Formula  Case  Theory  Bader partial charge q on one aluminum atom lying 1.6 Å from the defect center [e]  Bader partial charge q on one oxygen atom lying 1.8 Å from the defect center [e]  Bader charge on a single O atom at 2.0 Å from the defect centre, the lower of 2 distinct values there [e]  q_Bader(O) for one atom 2.0 Å from the defect center (higher of 2 distinct values at this distance) [e]  Bader partial charge q on one oxygen atom lying 2.1 Å from the defect center [e]  Bader partial charge q on one oxygen atom lying 2.3 Å from the defect center [e]
sapphire (Al2O3)  H–Cl complex (H_i–Cl_O), q = +2  r2SCAN  2.49  -1.67  -1.66  -1.54  -1.66  -1.63